Calculated properties

With r²SCAN, we obtain for Se-doped GaAs (F-43m, 3.4×10²⁰ cm⁻³, 1.56% of As sites substituted) (periodic array of neutral dopants, at the undoped r2SCAN lattice) (remark: not checked against measurements) a SOC-induced change in EF − E_CBM (undoped host, rigid-band approximation, same electron concentration) of -0.001 eV.
With HSE06-D3(BJ)//r²SCAN+rVV10, we obtain for the reaction Mg(CH3)2* → Mg vacancy + Mg(CH3)2(g) at a top Mg atom (originally bonded to 5 Cl) on (101̄4) surface of MgCl₂ (1.56 nm² cell) (remark: not checked against measurements) an etch product desorption energy of 2.35 eV.
With HSE06, we obtain for Sn on Mo's site beside a vacancy of S in free-standing monolayer 2H-MoS2 (remark: may be a broken-symmetry spin state; such sites, shapes and spins missed their lab check) a spin magnetic moment per supercell, charge state +1 of 1 μ_B.
With LAK ΔSCF on r²SCAN geometries, we obtain for a Ga atom (neighbours O at 1.88, 1.96, 1.96 and 2.01 Å; H at 1.66 Å; nearest metal In at 2.95 Å; 1.66 Å from the defect) at an O vacancy holding one H (charge -1; as H on metal; the missing O was bonded to 3 In and 1 Ga; nearest metals Ga at 1.4 Å, In at 2.0 Å, In at 2.5 Å, In at 3.6 Å and Ga at 3.9 Å) in amorphous 3:1:1 indium-gallium-zinc oxide (remark: not checked against measurements; a learned potential made the glass; metals trap two of the electrons, and in HSE06 such forms are almost never as stable as charge +1; without the cell's charged background, about 0.2 eV higher per unit of positive charge) a Ga 2p core-level binding energy shift relative to the Ga average in the defect-free film of -0.19 eV.
Calculations on [Cu(C₇H₃NO₄)(H₂O)₂] dissolved in water (square pyramidal, doublet, ligand bound by 2 carboxyl O and 1 ring N; ligand, in any protonation state: dipicolinate) with B3LYP-D4/C-PCM with 12 explicit outer waters yield an average Cu–N(ring) bond length of 1.929 Å, a mean length of the Cu–O bonds to the ligand's carboxyl donors of 2.053 Å, an average copper–water bond length of 2.104 Å, a nHB donated to outer-shell waters of 4 and a hydrogen-bond number NHB (donor: outer waters, acceptor: solute) of 5.
Calculations on the fourth intermediate in the aqueous cleavage of the Si-N bond of Si(NH2)3-NHSiF3 (a cluster model of silicon nitride) by acid hydrolysis with H3O⁺ (3 further explicit waters, etchant at 1 mol/L, associative path; at this point: adduct) with ωB97M-V/SMD//B3LYP-D4 yield a Wiberg index of the scissile Si–N bond to the leaving group of 0.61, a partial charge on the central Si from IAO population analysis of 1.75 e and an IAO atomic charge on the departing N atom of -1.21 e.
Calculations on SiH₂Cl₂(ads) → SiH₂Cl(ads) + Cl(ads) on Si-terminated TaSi₂(101̄2) with rev-vdW-DF2 yield a Si-Cl bond length in the transition state (breaking bond) of 2.61 Å, an abs(ν_imag) at the TS, rigid slab of 134 1/cm, a Bader charge on the adsorbate in the transition state (net) of -1.00 e and a ZPE correction to the forward barrier of -0.02 eV.
With PBEsol ΔSCF on r²SCAN+rVV10 geometries, we obtain for a C atom (in C8H22MoN4; bonded to 2 H and N, and to 3 W of the surface; one of 2 alike) of reacted Mo(NMe2)4 (split into C8H22MoN4 (on W) and 2 × H (on W)) on bare W(110) surface (coverage 0.88 per nm²) (remark: its lab check passed, but had no case like this; other products may be lower) a C 1s core-level binding energy relative to EF (calibrated against one experimental peak) of 285.22 eV.
Calculations on a surface Al atom (bonded to 3 O, and to N of the adsorbate; 0.4 Å above the adsorbate-free surface's top heavy atom) beside intact adsorbed SiMe3(NHSiMe3) on bare α-Al2O3(0001) (coverage 0.73 per nm²) with PBEsol ΔSCF on r²SCAN+rVV10 geometries (remark: its lab check passed, but had no case like this) yield an Al 2p3/2 BE shift from the substrate signal of -0.21 eV.
Calculations on the (111) intrinsic stacking fault in cubic Ru (ruthenium) (Fm3̄m, #225) (under 3% tensile strain along the plane's normal, counting the work against that constant stress) with RPBE on r²SCAN geometries (remark: not checked against measurements) yield a planar fault energy of -353 mJ/m².
Calculations on a substitutional magnesium dopant in diamond cubic silicon (Fd3̄m, #227) (charge -2, no free-carrier scattering, 1e20 defects/cm³) with r²SCAN + T-matrix and Boltzmann transport (remark: this method missed its lab check on dopants that give free carriers) yield an average rate of phonon scattering by defects at 1 THz from bond-stiffness changes alone of 0.18 ns⁻¹, an average rate of phonon scattering by defects at 1.5 THz from bond-stiffness changes alone of 0.97 ns⁻¹, an average rate of phonon scattering by defects at 2 THz from bond-stiffness changes alone of 3.7 ns⁻¹, an average rate of phonon scattering by defects at 3 THz from bond-stiffness changes alone of 200 ns⁻¹, an average rate of phonon scattering by defects at 4 THz from bond-stiffness changes alone of 190 ns⁻¹ and an average rate of phonon scattering by defects at 6 THz from bond-stiffness changes alone of 110 ns⁻¹.
With r²SCAN-D4//ωB97X-D3(BJ), we obtain for the gas-phase dissociative ionization e⁻ + CuCp(SMe2) → CuCp + Me2S⁺ + 2 e⁻ (remark: not checked against measurements) a thermochemical threshold at 0 K of 10.35 eV.